DFT results

formula & symmetry & method & dip position in the reflection spectrum [nm] & reflectivity at the dip [%] \\
\hline
Al3NbTi3 & P6_3/m & DFT (r2SCAN) & 520 & 53 \\
ZnRh3Sr3 & Cmcm & DFT (r2SCAN) & 410 & 45 \\
Y3In & Pm-3m & DFT (r2SCAN) & 410 & 33 \\
Ga3ZnRh4La2 & P-4m2 & DFT (r2SCAN) & 650 & 53 \\
Sn4In2NiSc2 & Cmmm & DFT (r2SCAN) & 580 & 54 \\
SrMgZn2Ga & I4mm & DFT (r2SCAN) & 490 & 51 \\
PtAgBr2F4 & C2/m & DFT (r2SCAN) & 480 & 15 \\
W2LaGe2C & P4/mmm & DFT (r2SCAN) & 440 & 40 \\
Al2Ag4MgY & R-3m & DFT (r2SCAN) & 520 & 47 \\
Ga4CuBa2Ge3 & P-4m2 & DFT (r2SCAN) & 570 & 53 \\
Zn3Mg2Ge & R-3m & DFT (r2SCAN) & 460 & 71 \\
ZnPtCa & P6_3/mmc & DFT (r2SCAN) & 390 & 45 \\